Simulation summary

[r²SCAN+U] TbCrO₄ in I4₁22, No. 98: TC without 4f moments = 40 K, magnetic ordering temperature in the mean-field approximation with 4f moments omitted = 57 K, Curie-Weiss temperature ΘCW (4f moments not included) = 57 K, magnon energy bandwidth = 57 meV, spin stiffness D = 89 meV Å², micromagnetic exchange stiffness = 0.45 pJ/m
[DFT-r2SCAN] ordered Ta₀.₅Nb₀.₅C in R3m, No. 160: Ta 5d PDOS per atom integrated over occupied states = 3.6, Nb 4d PDOS per atom integrated over occupied states = 4.0, EF-referenced center of mass of the occupied Nb 4d partial DOS = -3.61 eV, C 2p PDOS per atom integrated over occupied states = 3.3, EF-referenced center of mass of the occupied C 2p partial DOS = -4.04 eV
[DFT-r2SCAN] La₃Zn₂Al₄ in C2/m, No. 12: E_f = -0.46 eV per atom
[DFT-HSE06] Rb₃(B₁₂H₁₂)Br in R3̄m, No. 166: calculated smallest direct band-gap energy Eg,dir = 6.15 eV, calculated energy gap including spin-orbit interaction = 5.99 eV, calculated smallest direct gap including spin–orbit coupling (SOC) = 6.03 eV
[DFT-r2SCAN] V₅Ga₄ in I4/mmm, No. 139: smallest gallium–gallium separation d_min = 2.61 Å, distance between the nearest vanadium and gallium atoms = 2.64 Å
[DFT-r2SCAN] SrMg5Ge3 in Cmcm: Ge 4s PDOS per atom integrated over occupied states = 1.7, EF-referenced center of mass of the occupied Ge 4s partial DOS = -8.47 eV, Ge 4p PDOS per atom integrated over occupied states = 4.5, EF-referenced center of mass of the occupied Ge 4p partial DOS = -2.27 eV
[DFT-r2SCAN] ScCu₂In in P6₃/mmc, No. 194: imaginary dielectric function ε2 (interband only) at 0.5 eV = 71, imaginary dielectric function ε2 (interband only) at 0.75 eV = 38, imaginary dielectric function ε2 (interband only) at 1 eV = 25, imaginary dielectric function ε2 (interband only) at 1.25 eV = 19, imaginary dielectric function ε2 (interband only) at 1.5 eV = 11, imaginary dielectric function ε2 (interband only) at 2 eV = 15
[DFT-r2SCAN] γ-brass Pt₂Zn₁₁: E_f = -0.31 eV per atom
[DFT-r2SCAN] Sc₆Ru₅Sn in Immm, No. 71: ωp = 3.75 eV, RMS Fermi velocity = 5.46 ×10⁵ m/s, product of electrical resistivity ρ and carrier mean free path λ = 20.2 ×10⁻¹⁶ Ω m², smallest intraband plasma frequency = 2.77 eV, ωp,max = 5.00 eV, figure of merit ρλ along the optimal transport axis = 12.2 ×10⁻¹⁶ Ω m²
[r²SCAN + spin-orbit coupling] CaTi2O4-type MgCr₂O₄: magnetic anisotropy energy density = 0.12 MJ/m³, E_MCA = 0.024 meV per magnetic atom
[DFT-r2SCAN] Sr₁₀Al₄Si₆O in Immm, No. 71: shear modulus = 32.1 GPa, Young's modulus of elasticity = 77.4 GPa, Poisson's ratio ν = 0.21, theoretical density = 3.26 g cm⁻³, bulk modulus −V(∂P/∂V) = 43.9 GPa, universal anisotropic index = 0.07
[DFT-r2SCAN] Sc6Ge2AsS3 in C2/m: ωp = 3.34 eV, RMS Fermi velocity = 6.32 ×10⁵ m/s, product of electrical resistivity ρ and carrier mean free path λ = 28.8 ×10⁻¹⁶ Ω m², smallest intraband plasma frequency = 3.10 eV, ωp,max = 3.47 eV, figure of merit ρλ along the optimal transport axis = 26.0 ×10⁻¹⁶ Ω m²
[DFT-r2SCAN] MgPd3Au2 in P-62m: DOS(EF) = 0.36 per eV per atom
[r²SCAN+rVV10] Sc₂OCl₃ in C2/m, No. 12: number of electrons outside the atoms per formula unit = 0.03
[DFT-r2SCAN] Ti₃Pd₄Zn₂ in C2/m, No. 12: ρλ along the worst axis = 28.6 ×10⁻¹⁶ Ω m²
[r²SCAN+U+rVV10 shifted to the HSE06 gap] NaVBr₄ in P1̄, No. 2: zero-frequency electronic refractive index = 1.97, high-frequency relative permittivity = 3.88, n(589 nm) = 2.08, Δn(λ → ∞) = 0.179, birefringence at 589 nm = 0.267, absorption threshold for vertical transitions at α = 1 μm⁻¹ = 2.58 eV
[r²SCAN+rVV10] Cs₂NaPCl₆ in Fm3̄m, No. 225: V/N = 27.4 Å3/atom
[r²SCAN+U] TlInNpBr₆ in P4₂nm, No. 102: avg. Bader charge (Tl) = 0.73 e, avg. Bader charge (In) = 0.80 e, avg. Bader charge (Np) = 2.17 e, avg. Bader charge (Br) = -0.62 e
[DFT-r2SCAN] Nb₅W₄Mn in P4/mmm, No. 123: avg. Bader charge (Nb) = 0.65 e, avg. Bader charge (W) = -0.71 e, avg. Bader charge (Mn) = -0.43 e
[DFT-r2SCAN] Au3Sn3Sb in P21/m: Au 5d PDOS per atom integrated over occupied states = 9.6, EF-referenced center of mass of the occupied Au 5d partial DOS = -4.99 eV, Sn 5s PDOS per atom integrated over occupied states = 1.7, EF-referenced center of mass of the occupied Sn 5s partial DOS = -6.92 eV, Sn 5p PDOS per atom integrated over occupied states = 2.5, EF-referenced center of mass of the occupied Sn 5p partial DOS = -3.38 eV
[r²SCAN+rVV10] Cs₂LaGaCl₆ in Fm3̄m, No. 225: electric field gradient Vzz at Cs = 0.00 ×10²¹ V/m², electric field gradient Vzz at La = 0.00 ×10²¹ V/m², electric field gradient Vzz at Ga = 0.00 ×10²¹ V/m², electric field gradient Vzz at Cl = 2.35 ×10²¹ V/m², electric field gradient asymmetry η at the chlorine nucleus = 0.00, Cl NQCC (absolute value) = 4.65 MHz
[DFT-r2SCAN] Pt₂O₃ in Cmmm, No. 65: reflectance dip wavelength = 460 nm, R at the reflectance dip = 29 %
[DFT-r2SCAN] Li₂Sc₂TiS₆ in C2/m, No. 12: splitting of the top two valence bands = 0.01 eV
[DFT-r2SCAN] MnRh₂Zn in Fm3̄m, No. 225: reflectance dip wavelength = 400 nm, R at the reflectance dip = 50 %